Calculated properties

PET-OMAD-S (machine-learned potential) gives TiGe (titanium germanide) (space group P63/mmc) (initial structure: NiAs type) an energy relative to the P63/mmc phase of -337.5 meV/atom.

PET-OMat-S (machine-learned potential) gives WC-type hafnium nitride an energy relative to the P63/mmc phase of 328.7 meV/atom.

DFT (LDA) predicts that w-boron nitride has an energy relative to the P63/mmc phase of -45.63 meV/atom.

DFT (r2SCAN) gives tetragonal STO an energy relative to the P63/mmc phase of -46.70 meV/atom.

rigid-ion Morse (force field) predicts that SrO (strontium oxide) (space group P63/mmc) (input structure: wurtzite (B4)) has an energy relative to the P63/mmc phase of 63.13 meV/atom.

PBE+D3(BJ) gives InS (space group C2/m) an energy relative to the P63/mmc phase of -11.44 meV/atom.

AM05 gives Cu (copper) (space group Cmcm) (remark: doubtful: it includes the strain energy of another functional's geometry) an energy relative to the P63/mmc phase of 163.8 meV/atom.

PET-OMAD-S (machine-learned potential) predicts that cubic Laves phase MgZn2 (R32 starting configuration) has an energy relative to the P63/mmc phase of 10.24 meV/atom.

DFT (PBE) predicts that Ag (silver) (remark: doubtful: it includes the strain energy of another functional's geometry) has an energy relative to the P63/mmc phase of 2.13 meV/atom.

SCAN gives TiSb (titanium monoantimonide) (space group Fm-3m) (remark: doubtful: it includes the strain energy of another functional's geometry) an energy relative to the P63/mmc phase of 184.3 meV/atom.

DFT (LDA) predicts that Hf2N2S (space group P-3m1) (remark: doubtful: it includes the strain energy of another functional's geometry) has an energy relative to the P63/mmc phase of 18.42 meV/atom.

TPSS predicts that MoP (molybdenum phosphide) (space group P63/mmc) (initial structure: NiAs type) (remark: doubtful: it includes the strain energy of another functional's geometry) has an energy relative to the P63/mmc phase of 30.64 meV/atom.

DFT (LDA) predicts that NaS (sodium disulfide) (space group Pm-3m) (remark: doubtful: it includes the strain energy of another functional's geometry) has an energy relative to the P63/mmc phase of 330.5 meV/atom.

revPBE predicts that hcp magnesium (space group P63/mmc) (initial structure: hcp) (remark: doubtful: it includes the strain energy of another functional's geometry) has an energy relative to the P63/mmc phase of -6.21 meV/atom.

DFT (PBE) predicts that GaS (gallium(II) sulfide) (space group P63/mmc) (initial structure: NiAs type) (remark: doubtful: it includes the strain energy of another functional's geometry) has an energy relative to the P63/mmc phase of 311.3 meV/atom.

DFT (PBEsol) predicts that NaBeAs (sodium beryllium arsenide) (space group P63/mmc) (initially P63mc) (remark: doubtful: it includes the strain energy of another functional's geometry) has an energy relative to the P63/mmc phase of -0.07 meV/atom.

SevenNet-l3i5 (machine-learned potential) gives Na2Te (space group Pnma) an energy relative to the P63/mmc phase of -43.62 meV/atom.

DFT (LDA) predicts that intermetallic TiZn2 (space group I4/mmm) (remark: doubtful: it includes the strain energy of another functional's geometry) has an energy relative to the P63/mmc phase of -8.20 meV/atom.

DFT (PBEsol) gives 9R-BaGeO3 (space group R-3m) an energy relative to the P63/mmc phase of -25.05 meV/atom and a hole effective mass (harmonic mean over directions) of 1.610 mₑ.

PET-OMat-S (machine-learned potential) gives CuSe (copper(II) selenide) (space group P63mc) (remark: doubtful: it includes the strain energy of another functional's geometry) an energy relative to the P63/mmc phase of 0.58 meV/atom.

PET-OMAD-S (machine-learned potential) gives bcc Sn (space group Im-3m) an energy relative to the P63/mmc phase of -4.26 meV/atom.

DFT (LDA) predicts that sodalite-type magnesium oxide has an energy relative to the P63/mmc phase of 158.5 meV/atom.

SevenNet-0+D3(BJ) (machine-learned potential) gives cubic BTO (space group Pm-3m) an energy relative to the P63/mmc phase of -3.17 meV/atom.

optB88-vdW gives BP (space group P-6m2) an energy relative to the P63/mmc phase of 3.33 meV/atom.